First-principles data

B3LYP-D4/C-PCM run on intermediate in the aqueous oxidation of the Cd-Se bond of Cd(OH)(H2O)2-SeH (a cluster model of CdSe) by H2O2, 3 further explicit waters, etchant at 1 mol/L, multistep oxidation; at this point: with the bond whole and a new group other than water on the metal finished: cadmium–selenium separation along the bond to the leaving group = 2.576 Å